Calculations on an O atom (bonded to 2 In and 1 Ga; 3.28 Å from the defect) at an O vacancy holding one H (charge -1; as H on metal; the missing O was bonded to 1 In, 1 Ga and 1 Zn; nearest metals Zn at 1.6 Å, In at 2.0 Å, Ga at 2.5 Å, Zn at 3.1 Å and Zn at 3.5 Å) in a-InGaZnO₄ obtained at a quenching rate of 270 K ps⁻¹ with DFT (r2SCAN) (remark: not checked against measurements; a learned potential made the glass; it may ionize in a larger cell; metals trap two of the electrons, and in HSE06 such forms are almost never as stable as charge +1; includes a lasting rearrangement of the glass; without the cell's charged background, about 0.2 eV higher per unit of positive charge; with the core hole its sign may differ) yield an O 1s binding energy shift in the initial-state approximation, relative to the O mean in the pristine film of 0.10 eV and an O 1s binding energy shift without final-state effects, relative to the same atom in the absence of the defect of 0.30 eV.